Computed values

formula; symmetry; case; method; ΔE_f [eV per atom]
WReO6; P4/mmm; started as Pmm2; GGA-PBEsol; -1.92